ordered In0.8Ga0.2Sb [No. 160] was studied in DFT-PBE (remark: doubtful), where its density of states within about 0.4 eV of the Fermi level equals 0.060 states/eV per atom.
Li4CuAg3S4 [No. 121] was studied in DFT (r2SCAN), where its volume equals 17.1 Å³ per atom.
A 2D form of tetradymite-type Sb2SeTe2 [No. 166] (3 ML) was studied in PBE+D3(BJ), where its ionization energy equals 4.64 eV.
Within rev-vdW-DF2, a 2D form of MoSeTe [No. 186] (3 ML) (remark: doubtful) is found to have an ionization energy of 5.73 eV.
The (100) surface of Al3As2Sb [Imm2] (4.1 Å film) was studied in DFT-PBEsol, where its ionization energy equals 5.48 eV.
A sheet of BiSb5Te9 [Cm] (2 layers) was studied in PBE+D3(BJ), where its ionization energy equals 4.72 eV.
A neutral vacancy on the Mo sublattice in NbMoAlC [No. 187] (32-atom cell, chemical potentials of the pure elements) was studied in LAK (remark: doubtful: it includes the strain energy of another functional's geometry), where its formation energy equals 1.91 eV.
Si5CGe4 (100) [No. 44] (5.6 Å thick film) was studied in DFT-PBE, where its work function equals 4.61 eV.